Calculated properties

triclinic Mo$_{2}$Ag$_{2}$O$_{7}$, $\mathrm{Hg_{Ag}}$ center (5-fold site), on 1 of 8 sublattice sites by DFT-r2SCAN (remark: doubtful: the result may have an error that comes from the set-up or the analysis) => mean distance from the doped site to its 5 nearest neighbours 2.455 Å
β-HgB$_{4}$O$_{7}$, $\mathrm{Ga_{Hg}}$ center, on 1 of 4 sublattice sites by DFT-r2SCAN (remark: doubtful: the result may have an error that comes from the set-up or the analysis) => mean distance from the doped site to its 5 nearest neighbours 2.332 Å